First-principles data

WC gives CsCl-type RhIn (space group Pm3̄m) a mean density of states in a window of roughly ±0.2 eV centred on E_F of 0.554 states/eV per atom and an average v_F of 3.830 10⁵ m/s.
TPSS predicts that BiSbTe3 (space group C2/m) has a mean density of states in a window of roughly ±0.4 eV centred on E_F of 0.218 states/eV per atom.
r2SCAN+D3(BJ) gives a 2D sheet of indium monosulfide (InS) (space group P6₃/mmc) (1 layer) a calculated electronic band gap of 2.31 eV. When bulk InS (β, orthorhombic, Pnnm) is measured, the band gap is 2.07 eV (indirect).
PBE gives WMoGe2Si2 (space group Amm2) a mean density of states in a window of roughly ±0.4 eV centred on E_F of 0.202 states/eV per atom.